Calculated properties

With rVV10, we obtain for C7H5Br2NO2 (P-1) (-1.5% uniaxial strain along [001]) (remark: doubtful) an average electron effective mass of 5.26 m_e.